Crystal	Symmetry	Case	Functional	Remark	Result
amorphous indium gallium zinc oxide with an atomic ratio of In:Ga:Zn = 3:2:1	-	Ga atom (bonded to 4 O; 3.05 Å from the defect) at interstitial H (charge -1; as H on metal; nearest metals In at 1.8 Å, Ga at 2.0 Å, Zn at 2.0 Å, Ga at 2.8 Å and Ga at 3.1 Å)	HSE06 on r²SCAN geometries	such values missed their lab check; a learned potential made the glass; usually not the lowest form at this charge; the sign means little, as η is near 1	⁷¹Ga quadrupole coupling constant (C_Q) -20.6 MHz
amorphous indium gallium zinc oxide with an atomic ratio of In:Ga:Zn = 1:4:1	-	Ga atom (neighbours O at 1.92, 2.00, 2.02 and 2.04 Å; H at 1.60 Å; nearest metal Ga at 2.91 Å; 1.6 Å from the defect) at an O vacancy holding one H (charge +1; as H on metal; the missing O was bonded to 1 In and 2 Ga; nearest metals Ga at 2.1 Å, In at 2.5 Å, Ga at 2.6 Å, Ga at 3.2 Å and Ga at 3.4 Å)	HSE06 on r²SCAN geometries	such values missed their lab check; a learned potential made the glass; the sign means little, as η is near 1	⁷¹Ga quadrupole coupling constant (C_Q) -11.7 MHz; asymmetry ηQ of the quadrupole coupling tensor 0.87
indium gallium oxide (amorphous, 1 In per 1 Ga)	-	In atom (bonded to 5 O; 3.45 Å from the defect) at an O vacancy holding one H (charge +1; as H on metal; the missing O was bonded to 1 In and 2 Ga; nearest metals Ga at 1.9 Å, Ga at 1.9 Å, In at 2.4 Å, In at 3.4 Å and Ga at 3.5 Å)	r2SCAN meta-GGA	such values missed their lab check, which had only other elements; a learned potential made the glass	¹¹⁵In nuclear quadrupole coupling constant (C_Q) 155 MHz; asymmetry ηQ of the quadrupole coupling tensor 0.37
thermal ALD of Ru on Ru(10-15) from Ru(dmpd)2, then O2, then H2	-	doses: 10 Pa for 2 s then 100 Pa for 10 s then 100 Pa for 10 s, with 5 s purges, dmpd: 2,4-dimethylpentadienyl	a mean-field microkinetic model on r²SCAN+rVV10//rev-vdW-DF2 (worse than guessing on published processes)	this model missed its lab check; every site acts as a step edge in the model; the precursor already loosens a ligand as it lands; the model has no sink for the precursor's carbon, so any that stays limits growth; the window has gaps	onset temperature of the ALD window in a scan from 50 to 400 °C 50 °C
gas-phase dissociative electron attachment e⁻ + Fe(acac)3 → Fe(acac)2⁻ + acac	-	acac: acetylacetonato	PBE0-D3(BJ)//ωB97X-D3(BJ)	not checked against measurements	Eth (thermochemical, 0 K) 1.92 eV
Ti(N(CH3)2)3Cp adsorbed on Si-terminated C54-TiSi2(111) precovered with 2.8 (Cp) per nm²	-	1.82 nm² surface supercell	rev-vdW-DF2	-	max. Ti-N bond length (adsorbate) 1.94 Å; max. C-N bond length (adsorbate) 1.46 Å; max. Ti-C bond length (adsorbate) 2.47 Å; longest C-C bond length in the adsorbate 1.42 Å
substitutional Co on Sc sites at the Σ5 (310)[001] STGB in L1₂ Al3Sc	-	GB solute coverage = 0.95 atoms nm⁻²	r²SCAN + Landauer transport	this method missed its lab check on pure metals' clean boundaries; may not be converged	excess specific resistance relative to the clean boundary 0.32 fΩ m²; specific resistance 2.11 fΩ m²; mean reflection coefficient for electrons 55.0 %; Landauer conductance per unit area 0.2603 ×10¹⁵ S/m²
tetragonal SrTiO3	-	substitutional rhenium on the titanium site (Re(Ti)), total magnetization (μB): 2 for q = +1, 3 for q = 0	HSE06 + one-dimensional multiphonon theory	the carrier changes its orbital on the way; depends on the cell's size; may include a distortion of the host itself; from an extrapolated curve; such values missed their lab check badly, and real capture can be far faster	hole trapping cross-section at 300 K, direct multiphonon mechanism, trap charge 0 before capture 7.2e-21 cm²; hole trapping cross-section at 150 K, direct multiphonon mechanism, trap charge 0 before capture 3.2e-21 cm²; hole trapping cross-section at 450 K, direct multiphonon mechanism, trap charge 0 before capture 2.7e-20 cm²; nonradiative hole capture coefficient at 300 K, direct multiphonon emission, for a centre initially in charge state 0 4.7e-14 cm³/s; activation energy of the hole capture cross section near 300 K for charge state 0 0.06 eV
beta-Si3N4	-	substitutional phosphorus on the nitrogen site (P(N)), defect in charge state -2 on the 6h N site, P in off-site relaxation, free carriers not counted as phonon scatterers, directional average	PBEsol (partly with r²SCAN force constants) + T-matrix and Boltzmann transport	the same calculation in r2SCAN missed its lab check on dopants that give free carriers; the defect's scattering is probably a little low; this method makes the pure crystal's conductivity far too high; a defect's relative effect may be much too large	n_defect for a 10% reduction in κL at 300 K 4.1e+18 cm⁻³; n_defect for a 50% reduction in κL at 300 K 5.8e+19 cm⁻³
O vacancy with added H near the SiO2/Si(001) interface	-	in the amorphous SiO2, 0.5 Å away from interface 1	r2SCAN meta-GGA	one site in one model; the passivant doesn't stay bonded at the defect; its rebonding leaves an atom further out short of a bond; not checked against measurements	energy released on binding a free H atom, with the defect in charge state +2 both before and after 1.37 eV
acetylacetonate adsorbates on iridium (100)	-	1.86 nm² cell, acac: acetylacetonate	RPBE//rev-vdW-DF2	not checked against measurements; a forced packing, past saturation	average formation energy per adsorbate at a coverage of 5.4 nm⁻², relative to gas-phase CH4, H2O and H2 8.40 eV
adsorbate-free Pt (111) facet	-	surface Pt atom (bonded to 9 Pt, and to Cl of the adsorbate; level with the adsorbate-free surface's top heavy atom; one of 5 alike) beside the adsorbed product of the step MoOCl4 → MoOCl3* + Cl*, θ = 0.94 nm⁻²	r²SCAN ΔSCF on r²SCAN+rVV10 geometries	its lab check passed, but had no case like this; the program warned about the relaxation's electronic state; the product may have lower forms	Pt 4f7/2 core-level binding energy relative to EF (calibrated against one experimental peak) 70.97 eV; XPS chemical shift of Pt 4f7/2 from the substrate component -0.09 eV; initial-state term of ΔEB(Pt 4f7/2) relative to the substrate line -0.19 eV; ΔBE_final(Pt 4f7/2) vs. substrate peak 0.10 eV
indium gallium oxide (amorphous, 2 In per 1 Ga)	-	O atom (bonded to 4 In; 2.89 Å from the defect) at interstitial H (charge -1; as a hydroxyl; nearest metals In at 2.4 Å, Ga at 2.4 Å, In at 2.6 Å, In at 2.6 Å and In at 3.1 Å)	r2SCAN meta-GGA	such values missed their lab check; a learned potential made the glass; metals trap two of the electrons, and in HSE06 such forms are almost never as stable as charge +1; includes a lasting rearrangement of the glass; the sign means little, as η is near 1	¹⁷O quadrupolar coupling constant C_Q 2.87 MHz; asymmetry ηQ of the quadrupole coupling tensor 0.95
F/Si(100)-(2×1) (two F per dimer, one on each atom)	-	one impact of a neutral 25 eV Ne atom, incident along the surface normal, on a trajectory passing 1.31 Å from the Si atom 2.5 Å below the top and 0.63 Å from the Si atom 3.9 Å below the top, substrate at 0 K, depth measured down from the topmost host atom, negative above it	r²SCAN molecular dynamics	one trajectory, not a mean	depth z of the projectile 532.7 fs into the simulation 2.73 Å
Mo_W substitutional defect at the coincidence-site interface of tetragonal-phase WSi2(110) and Ti-terminated TiN(111)	-	Γ = 1/0.71 atoms/nm², 4:9 interface supercell, twisted by 0.2°, TiN lattice strained 1.2% and 0.4%	RPBE	the same calculation in r2SCAN missed its lab check; an idealized interface, with no sites tried inside the TiN; the conductor would break within itself first	Rice-Wang ΔW_sep per solute, solute retained on the cleaved TiN surface (< 0 embrittling) 3.25 eV
ferroelectric orthorhombic HfO2	-	substitutional carbon on the oxygen site (C(O)), O site surrounded by 4 Hf atoms averaging 2.18 Å away, m_tot(q = +4) = 0 μB, m_tot(q = +3) = 1 μB, q = +3 not in its ground-state configuration	r2SCAN meta-GGA	it has rearranged away from the named sites	mass-weighted displacement ΔQ between charge states +4 and +3 5.81 amu^½ Å; maximum displacement of any atom between the q = +4 and q = +3 geometries 0.30 Å
the aqueous oxidation of the Si-As bond of SiH2(OH)-AsH2 (a cluster model of arsenic-doped silicon) by H2O2 with HCl	-	3 further explicit waters, etchant at 1 mol/L, its parts already together, multistep oxidation	ωB97M-V/SMD//B3LYP-D4	this method missed its lab check	electronic energy of the reactant complex relative to the isolated reactants -36.0 kJ/mol; ΔEel (separated reactants → INT1 adduct) -5.2 kJ/mol; electronic energy of the second transition state (hydrogen transfer) with respect to the isolated reactants -0.1 kJ/mol; electronic energy of the second intermediate (adduct) relative to the isolated reactants -9.5 kJ/mol; electronic energy of the third transition state relative to the separated reactants (As-O forms, Si-As breaks, O-O breaks and H transfer) 37.7 kJ/mol; electronic energy of the exit-channel complex relative to the separated-reactant asymptote -437.1 kJ/mol
α-Al2O3	-	substitutional tantalum on the aluminum site (Ta(Al)), charge -3, spin 1/2, about C1 symmetry, nucleus: Al with 3 O at 1.83 to 1.93 Å, 2.54 Å from the atom with the most spin	HSE06 hybrid DFT	this charge is never the stable one; the isotropic part lacks core polarization	²⁷Al Fermi contact coupling A_iso -17.4 MHz; ²⁷Al anisotropic hyperfine constant b (A∥ = a + 2b) 4.38 MHz
gaseous Ge(NHMe)(NEtMe)	-	name: (ethylmethylamido)(methylamido)germanium	G0W0@ωB97X-D3(BJ)//ωB97X-D3(BJ)	-	electron binding energy of occupied level 1, numbered downward from the highest with degenerate levels taken together 8.2 eV; electron binding energy of occupied level 2, numbered downward from the highest with degenerate levels taken together 9.0 eV; electron binding energy of occupied level 3, numbered downward from the highest with degenerate levels taken together 9.4 eV; electron binding energy of occupied level 4, numbered downward from the highest with degenerate levels taken together 11.7 eV; electron binding energy of occupied level 5, numbered downward from the highest with degenerate levels taken together 12.5 eV; electron binding energy of occupied level 6, numbered downward from the highest with degenerate levels taken together 13.1 eV
Nb2N	P-31m	interstitial magnesium atom (Mg(i))	r2SCAN meta-GGA	not checked against measurements	Mg defect formation energy (reference: elemental bulk Mg) 6.59 eV
Co(0001) (clean surface)	-	ordered monolayer of the phosphonic acid C7H9O3P (R-PO(OH)2 → RPO3H* + ½ H2, R = benzyl), molecules packed at 4.76 per nm², 2 to a cell	r²SCAN+rVV10 on rev-vdW-DF2 geometries	not checked against measurements	reaction energy per molecule relative to the uncoated surface and gas-phase molecules (negative = favorable) -2.34 eV; substrate workfunction (WF) before SAM deposition 5.13 eV
LaF3(0001) slab	-	reaction La(SCH3)2* + F* → La vacancy + LaF(SCH3)2(g) at a top La atom (originally bonded to 9 F), surface unit cell of 1.33 nm²	r²SCAN+rVV10	not checked against measurements	energy required for desorption of the etch product 6.80 eV
indium zinc oxide (amorphous, 1 In per 1 Zn)	-	In atom (neighbours O at 2.07, 2.07, 2.22 and 2.33 Å; H at 1.89 Å; nearest metal Zn at 3.08 Å; 1.89 Å from the defect) at an O vacancy holding two H (charge 0; as two H on metals; the missing O was bonded to 2 In and 2 Zn; nearest metals Zn at 2.0 Å, In at 2.1 Å, Zn at 2.5 Å, In at 2.7 Å and In at 3.4 Å)	LAK ΔSCF on r²SCAN geometries	not checked against measurements; a learned potential made the glass; the structure isn't a minimum in HSE06	XPS chemical shift ΔEb of the In 3d level relative to its mean in the defect-free film 0.02 eV
antiparallel bilayer of CdI2-type ZnBr2 on HfSe2 with its upper layer shifted 7/12 of the cell's long diagonal from AbC CbA stacking	-	in-plane positions lettered from the bottom up, anions as capitals, layers strained to match, AbC AcB corresponds to 1/3	r²SCAN+rVV10	not checked against measurements	stacking energy ΔE_stack relative to the AbC AcB registry 13.11 meV per unit cell; van der Waals gap (distance between facing atomic planes) 3.327 Å; Δφ (electrostatic potential in vacuum, above minus below) 64.8 mV